First-principles data

| crystal | space group | case | functional | remark | result |
|---|---|---|---|---|---|
| a-InGaZnO (In:Ga:Zn = 4:2:3) | - | O atom (bonded to 1 In, 2 Ga and 1 Zn; 2.92 Å from the defect) at an O vacancy holding two H (charge 0; as two H on metals; the missing O was bonded to 3 In; nearest metals In at 2.0 Å, In at 2.2 Å, In at 2.3 Å, Ga at 3.0 Å and Zn at 3.1 Å) | HSE06 on r2SCAN geometries | such values missed their lab check; a learned potential made the glass | nuclear quadrupole coupling constant C_Q of ¹⁷O 2.09 MHz |
| (001)Si/Si₄O₅N₂ structure | - | Si vacancy (charge -2; 0.6 Å into the Si from the interface; nearest its centre are Si at 0.7 Å, O at 1.0 Å and O at 1.9 Å) in a stack | PBEsol on HSE06 geometries | atoms' shifts narrowly missed their lab check; one small model of the interface; atoms move off their sites | defect-induced ΔE_B(Si 2p) (initial state, one atom 3.8 Å from the defect center, lower of 2 distinct values there) -0.72 eV; defect-induced Si 2p BE shift without final-state effects (one atom 3.8 Å from the defect center, higher signed value of the 2 site types there) -0.58 eV; initial-state O 1s binding energy shift due to the defect, for a single atom 3.8 Å from the defect centre -0.56 eV; initial-state Si 2p binding energy shift due to the defect, for a single atom 4.0 Å from the defect centre -0.61 eV; initial-state O 1s binding energy shift due to the defect, for a single atom 4.0 Å from the defect centre -0.56 eV |
| amorphous InGaZnO4 | - | O atom (bonded to 2 In and 1 Zn; 3.45 Å from the defect) at an O vacancy holding one H (charge +1; as H on metal; the missing O was bonded to 2 Ga and 2 Zn; nearest metals Zn at 1.7 Å, Ga at 1.7 Å, Ga at 2.3 Å, Zn at 2.6 Å and Zn at 3.6 Å) | r2SCAN | such values missed their lab check; a learned potential made the glass | nuclear quadrupole coupling constant C_Q of ¹⁷O 4.36 MHz; electric-field-gradient (EFG) asymmetry η 0.66 |
| polar orthorhombic (Pca21) HfO2 | - | (101) film at -3% biaxial strain, uniform polarization reversal through the tetragonal structure | r2SCAN | not checked against measurements; the tetragonal structure is no minimum here, so the path may pass by others | c-axis spontaneous polarization, half the polarization change on switching 57.5 μC cm⁻² |
| Pca2₁ Hf₀.₅Zr₀.₅O₂ with 12.5% Sc on cation sites, compensated by vacancies on 3.12% of O sites | - | zero external stress, one special quasi-random Hf₁₄Zr₁₄Sc₄O₆₂ cell, domain-wall-free switching with interchange of the spacer and polar layers | PBEsol | not checked against measurements | ferroelectric switching energy barrier 36.6 meV per formula unit; energy of the polarization-reversed state with respect to the starting state, for a fixed dopant arrangement 28.8 meV per formula unit; c-axis spontaneous polarization, half the polarization change on switching 40.9 μC cm⁻² |
| one Sc atom on free-standing pristine monolayer 1H-MoTe2 | - | - | rev-vdW-DF2 on r2SCAN+rVV10 geometries | the same calculation in r2SCAN+rVV10 missed its lab check | binding energy at the most stable site, relative to the free atom (positive = bound) 3.45 eV; relative energy of the permeation transition state (reference: isolated atom) -1.03 eV |
| a-SiO₂ (4.1 OH/nm²) | - | reaction O-H* + MoO2Cl2 → O-MoO2Cl* + HCl at a full inhibitor layer of acetic acid (bound by AcOH + OH* → C2H3O2* + H2O; 3.4 per nm²), less one molecule per cell,, lateral cell area 1.45 nm², under 10 Pa of gas | transition-state theory on rev-vdW-DF2//r2SCAN+rVV10 | not checked against measurements; an unconfirmed saddle; one patch of a glass that a learned potential made; the separated products may be too high; the slab has a lower form; with estimated vibrations | log10 of the net rate per site in s⁻¹ at 250 °C, ignoring competing reactions -1.2; log10 of the net rate per site in s⁻¹ at 400 °C, ignoring competing reactions -1.1; log10 of the net rate per site in s⁻¹ at 550 °C, ignoring competing reactions -0.9 |
| amorphous Si3N4 with 4.3 NH2 and 4.3 NH per nm² | - | reaction C2F3O2* + H2O → CF3COOH + OH* at a full inhibitor layer of CF3COOH (bound by CF3COOH + NH2* → C2O2F3* + NH3; 3.4 per nm²), 1.16 nm² cell, gas at 10 Pa | transition-state theory on optB88-vdW//r2SCAN+rVV10 | r2SCAN+rVV10 missed its lab check on layers' densities and losses; its edge-sharing tetrahedra may be unusually reactive; one patch of a glass that a learned potential made; the slab has a lower form | activation energy from the local Arrhenius slope for gaseous product desorption at 250 °C 0.76 eV; log10(k_des/s⁻¹) of the gaseous product at 250 °C 9.5 |
| isolated slab with 8 metal-atom layers built from bulk P42/nmc Hf₀.₅Zr₀.₅O₂ in the (112) orientation | - | Miller indices referred to a 3.6 × 3.6 × 5.2 Å cell, alternating Hf and Zr planes, under +1.5% biaxial strain, clean surfaces | PBEsol on r2SCAN+rVV10 geometries | not checked against measurements | total energy of the uncleaved crystal at matching strain relative to that of undeformed monoclinic bulk (space group P21/c) 121.1 meV per cation |
| gaseous C2F3I⁻ | - | doublet, anion of: trifluoroiodoethylene | ωB97X-D3(BJ) | - | zero-point energy 0.458 eV; lowest harmonic wavenumber ν̃_min 37 cm⁻¹; harmonic wavenumber of the highest-frequency mode 1772 cm⁻¹ |
| the product complex of the gas-phase ligand exchange Cu(iPr-amd) + SiH2Cl2 → CuCl + SiH2ClN(C(CH3)(NCH(CH3)2))(CH(CH3)2) | - | singlet; iPr-amd: N,N'-diisopropylacetamidinate | PBE0-D3(BJ)//ωB97X-D3(BJ) | not checked against measurements | enthalpy at 298 K with respect to the infinitely separated reactants -211.3 kJ mol⁻¹ |
| clean α-Al₂O₃(0001) slab | - | C atom (bonded to 3 F and C) of intact adsorbed CF3COOH, adsorbed at an areal density of 0.73/nm² | r2SCAN ΔSCF on r2SCAN+rVV10 geometries | not checked against measurements; at best metastable, as a reacted form is lower; a bond of the surface opens; less sure, as electrons probably drifted into a level that the hole pulls down | C 1s binding energy shift relative to C bonded to 3 F and C in gas-phase CF₃COOH -1.62 eV; final-state contribution to the C 1s core-level shift relative to C bonded to 3 F and C in gas-phase CF₃COOH -1.48 eV |
| amorphous In-Ga-Zn oxide (In:Ga:Zn = 10:1:1) | - | hydroxyl's O at interstitial H (charge +1) | r2SCAN ΔSCF | a learned potential made the glass; some sites aren't minima in HSE06; some sites include a lasting rearrangement of the glass | intersite spread in the chemical shift of the O 1s photoelectron binding energy (1σ, 15 sites) 0.46 eV |
| van der Waals heterostructure of monolayer SnSe₂ on polar monolayer In₂S₃ (α-In₂Se₃ structure) | - | cells: 1×1 on 1×1, strained to fit: polar layer, polar-layer dipole: away from SnSe₂, contact side: sixfold (CN = 6) | rev-vdW-DF2 with spin-orbit coupling | not checked against measurements | SnSe₂ VBM vs. vacuum below the polar layer -4.758 eV; conduction band offset ΔE_c (SnSe₂ minus polar layer) 0.427 eV; SnSe₂ CB edge vs. vacuum below the polar layer -4.075 eV |
| gas-phase ion-pair formation e⁻ + MoCpMe(CO)3 → MoMe(CO)3⁺ + Cp⁻ + e⁻ | - | - | ωB97M-V//ωB97X-D3(BJ) | not checked against measurements | thermochemical threshold at 0 K 9.57 eV |
| N_O in amorphous In-Ga-Zn-O (In:Ga:Zn = 1:1:2) | - | original O-site coordination: 1 Ga + 3 Zn at 1.83, 1.95, 1.97 and 2.05 Å, respectively | r2SCAN | a learned potential made the glass; not checked against measurements, and a related check on crystals missed; one site in one model | (+1/-1) transition level above the valence band 0.22 eV |
| surface reaction CH₃C(CH₃)OH_ads → CH₃C(CH₂)OH_ads + H_ads on single-crystal Mo(110) | - | - | harmonic transition-state theory on RPBE//rev-vdW-DF2 | - | log₁₀ of the forward rate constant k_f (s⁻¹) at 200 °C 10.2; log₁₀ of the forward rate constant k_f (s⁻¹) at 300 °C 10.7; log₁₀ of the forward rate constant k_f (s⁻¹) at 400 °C 11.1; log10 of the site-normalized backward rate constant in s⁻¹ at unit coverages, 300 °C 3.2 |
| the reaction N2* → 2 N* on Ni/Si-terminated NiSi(111) | - | - | harmonic transition-state theory on optB88-vdW//rev-vdW-DF2 | the same calculation in rev-vdW-DF2 missed its lab check on barriers | log₁₀ of the forward rate constant k_f (s⁻¹) at 200 °C 2.9; log₁₀ of the forward rate constant k_f (s⁻¹) at 300 °C 4.8; log₁₀ of the forward rate constant k_f (s⁻¹) at 400 °C 6.0; log10 of the site-normalized backward rate constant in s⁻¹ at unit coverages, 300 °C -6.2; log10 γ at 300 °C, γ = reaction probability per gas-surface collision -10.4 |
| Al₂O₃/As-terminated In₀.₅Ga₀.₅As(001) | - | As atom (bonded to 1 H at 1.50 Å, 1 As at 2.48 Å, 1 Ga at 2.57 Å and 1 In at 2.66 Å; 1.4 Å into the In0.5Ga0.5As from the interface) in a stack | PBEsol ΔSCF on HSE06 geometries | atoms' shifts narrowly missed their lab check; one small model of the interface; the alloy is an ordered stand-in | core-level shift (CLS) of As 3d from its mean binding energy at interior sites of the In₀.₅Ga₀.₅As 0.80 eV; initial-state (IS) term of the As 3d core-level shift (CLS) with the mean line inside the In₀.₅Ga₀.₅As set to zero 0.60 eV; electronic relaxation contribution to the As 3d BE shift from the average over interior arsenic atoms of the In₀.₅Ga₀.₅As 0.20 eV |
| unsupported 6-cation-layer (001) slab cleaved from ferroelectric o-HfO₂ (Pca21) | - | polar axis c, 1×2 cell, with 2 × (OH⁻ added on the positive face and H⁺ added on the negative face), doped with 1 Nb for Hf and 1 N for O per 52 Å² cell, dopants in the outermost cation layer at the polarization's positive face | LDA on r2SCAN+rVV10 geometries | not checked against measurements; includes a lasting rearrangement of the host | solution energy (taking up monoclinic NbON and giving off monoclinic HfO2) -0.510 eV per Nb |
| Co_2/Si(100)-(2×1) with each dimer capped by one NH₂ and one H, all NH₂ groups lying along one side of the row | - | putative ground state, reactive adsorption included | r2SCAN+rVV10 | this method missed its lab check; an atom lies within the surface; it reacts with the surface, and a lower structure may well be missing | average adatom–adatom binding energy per atom of the cluster, isolated-adatom reference (positive = attractive) -0.02 eV; average binding energy per atom of the supported cluster, free-atom reference (positive = bound) 3.71 eV |
| Al₂O₃ on SiO₂/Si(001) | - | mean line of the regular Si atoms inside the Si in a stack | r2SCAN ΔSCF on HSE06 geometries | one small model of the interface | XPS binding energy of Si 2p with respect to the silicon valence band edge, calibrated to a single experimental line 99.29 eV |
| the gas-phase dissociative ionization e⁻ + IrH2Cl → IrHCl⁺ + H + 2 e⁻ | - | - | CCSD(T)//ωB97X-D3(BJ) | not checked against measurements | thermochemical threshold at 0 K 12.19 eV |
| tantalum nitride | P6̄m2, hexagonal | isolated [0001] wire in vacuum, 0.62 nm in diameter,, wire stoichiometry Ta₄N₄, 8 atoms in the 1D unit cell | PBEsol on rescaled r2SCAN geometries | partly reconstructed from the ideal cut | density of states at the Fermi level 0.265 states/(eV atom) |